{"formula": "orthorhombic B2NP", "sg": "Amm2", "case": "-4.5% axial strain in the [100] direction", "xc": "PBE+D3", "cell volume per atom [Å³ per atom]": 10.4}